cubic Sc6Pt13In4 in Im-3m, No. 229 by DFT (r2SCAN) => electrons per atom (filled shells, Sc 3d) 1.7, band centre from the Fermi level (filled shells, Sc 3d) -2.83 eV, electrons per atom (filled shells, Pt 5d) 9.0, band centre from the Fermi level (filled shells, Pt 5d) -3.94 eV, electrons per atom (filled shells, In 5s) 1.3, band centre from the Fermi level (filled shells, In 5s) -6.68 eV
cubic Rb2LiBiF6 in Fm-3m, No. 225 by DFT (r2SCAN) => electrons per atom (filled shells, Rb 4p) 6.0, band centre from the valence band top (filled shells, Rb 4p) -8.67 eV, electrons per atom (filled shells, Bi 6s) 1.8, band centre from the valence band top (filled shells, Bi 6s) -7.28 eV, electrons per atom (filled shells, Bi 6p) 1.0, band centre from the valence band top (filled shells, Bi 6p) -4.14 eV
tetragonal La2Pt4SbAs3 in P-4m2, No. 115 by DFT (r2SCAN) => electrons per atom (filled shells, La 5d) 2.1, band centre from the Fermi level (filled shells, La 5d) -3.00 eV, electrons per atom (filled shells, La 4f) 0.2, band centre from the Fermi level (filled shells, La 4f) -2.04 eV, electrons per atom (filled shells, Pt 5d) 8.9, band centre from the Fermi level (filled shells, Pt 5d) -3.81 eV
Ra2AmNbO6 in Fm-3m by DFT (r2SCAN) => electrons per atom (filled shells, O 2p) 5.0, band centre from the valence band top (filled shells, O 2p) -4.09 eV
triclinic Ni3(SeO3)3·H2O in P-1, No. 2 by r²SCAN+U => electrons per atom (filled shells, O 2p) 5.0, band centre from the valence band top (filled shells, O 2p) -3.31 eV
orthorhombic BaEr2Se4 in Pnma, No. 62 by r²SCAN+rVV10 => electrons per atom (filled shells, Ba 5p) 6.0, band centre from the valence band top (filled shells, Ba 5p) -12.49 eV, electrons per atom (filled shells, Er 5d) 1.8, electrons per atom (filled shells, Se 4p) 4.9, band centre from the valence band top (filled shells, Se 4p) -1.90 eV
CeHgI6 in P-31m by r²SCAN+rVV10 => electrons per atom (filled shells, Ce 5d) 2.2, electrons per atom (filled shells, Ce 4f) 1.1, band centre from the valence band top (filled shells, Ce 4f) -0.74 eV, electrons per atom (filled shells, Hg 5d) 10, band centre from the valence band top (filled shells, Hg 5d) -6.23 eV, electrons per atom (filled shells, I 5p) 5.2
Pb5Bi2Te8 in P-3m1 by r²SCAN+rVV10 => electrons per atom (filled shells, Te 5s) 1.8, band centre from the valence band top (filled shells, Te 5s) -10.78 eV, electrons per atom (filled shells, Te 5p) 4.4, band centre from the valence band top (filled shells, Te 5p) -2.19 eV
monoclinic Tl2UO2S2 in C2/m, No. 12 by r²SCAN+rVV10 => electrons per atom (filled shells, Tl 6s) 1.8, band centre from the valence band top (filled shells, Tl 6s) -3.65 eV, electrons per atom (filled shells, Tl 6p) 0.7, band centre from the valence band top (filled shells, Tl 6p) -3.58 eV, electrons per atom (filled shells, U 6d) 2.3, band centre from the valence band top (filled shells, U 6d) -4.36 eV
orthorhombic Y2RhIrZn in Imm2, No. 44 by DFT (r2SCAN) => electrons per atom (filled shells, Y 4d) 2.0, band centre from the Fermi level (filled shells, Y 4d) -2.55 eV, electrons per atom (filled shells, Rh 4d) 8.5, band centre from the Fermi level (filled shells, Rh 4d) -2.38 eV, electrons per atom (filled shells, Ir 5d) 8.2, band centre from the Fermi level (filled shells, Ir 5d) -2.54 eV
orthorhombic WCrB2 in Amm2, No. 38 by DFT (r2SCAN) => electrons per atom (filled shells, W 5d) 4.9, band centre from the Fermi level (filled shells, W 5d) -3.97 eV, electrons per atom (filled shells, Cr 3d) 5.1, band centre from the Fermi level (filled shells, Cr 3d) -2.56 eV, electrons per atom (filled shells, B 2p) 2.6, band centre from the Fermi level (filled shells, B 2p) -5.43 eV
tetragonal Dy2Pd2Cd in P4/mbm, No. 127 by DFT (r2SCAN) => electrons per atom (filled shells, Dy 5d) 2.1, band centre from the Fermi level (filled shells, Dy 5d) -2.39 eV, electrons per atom (filled shells, Pd 4d) 9.3, band centre from the Fermi level (filled shells, Pd 4d) -3.49 eV, electrons per atom (filled shells, Cd 4d) 9.9, band centre from the Fermi level (filled shells, Cd 4d) -8.90 eV
Sc4AgZn2Ga in R-3m by DFT (r2SCAN) => electrons per atom (filled shells, Ga 4s) 1.3, band centre from the Fermi level (filled shells, Ga 4s) -6.61 eV, electrons per atom (filled shells, Ga 4p) 3.0, band centre from the Fermi level (filled shells, Ga 4p) -2.30 eV
monoclinic KLaTi2O6 in C2/c, No. 15 by DFT (r2SCAN) => electrons per atom (filled shells, K 3p) 6.0, band centre from the valence band top (filled shells, K 3p) -11.02 eV, electrons per atom (filled shells, La 5d) 1.1, band centre from the valence band top (filled shells, La 5d) -1.91 eV, electrons per atom (filled shells, La 4f) 0.2, band centre from the valence band top (filled shells, La 4f) -0.96 eV
monoclinic K2SrZrSe4 in P2/m, No. 10 by r²SCAN+rVV10 => electrons per atom (filled shells, K 3p) 6.0, band centre from the valence band top (filled shells, K 3p) -13.54 eV, electrons per atom (filled shells, Zr 4d) 2.5, electrons per atom (filled shells, Se 4p) 5.1, band centre from the valence band top (filled shells, Se 4p) -1.81 eV
cubic Ti7WN8 in Fm-3m, No. 225 by DFT (r2SCAN) => electrons per atom (filled shells, Ti 3d) 2.5, band centre from the Fermi level (filled shells, Ti 3d) -4.14 eV, electrons per atom (filled shells, W 5d) 4.2, band centre from the Fermi level (filled shells, W 5d) -4.47 eV, electrons per atom (filled shells, N 2p) 4.2, band centre from the Fermi level (filled shells, N 2p) -5.84 eV